First-principles data

SCAN run on MgCdSTe (R3m, rhombohedral) finished: hole effective mass (harmonic mean over directions) = 0.335 m₀
DFT (LDA) run on O (I4/mmm) finished: volume per atom = 9.6 Å^3/atom